DFT-r2SCAN run on a-InGaZnO₄ (cooling rate 270 K/ps), O atom (bonded to 1 In, 1 Ga and 1 Zn; 2.58 Å from the defect) at an O vacancy holding one H (charge +1; as H on metal; the missing O was bonded to 2 In and 2 Zn; nearest metals Zn at 1.8 Å, Zn at 1.8 Å, In at 2.6 Å, In at 2.7 Å and Ga at 2.8 Å) (remark: such values missed their lab check; a learned potential made the glass; the sign means little, as η is near 1) finished: quadrupole coupling C_Q of ¹⁷O = 5.35 MHz, field-gradient asymmetry η = 0.92